DFT results

1. the aqueous cleavage of the Si-C bond of SiF3-CH2F (a cluster model of a low-k film, as made or after a plasma) by HF, 3 further explicit waters, etchant at 1 mol/L, associative path: PBE0-D3(BJ)/SMD//B3LYP-D4 (remark: this method missed its lab check; the change with temperature is unreliable) lg(k/s⁻¹) per bond from Eyring theory at 80 °C and c(etchant) = 1 mol/L -7.7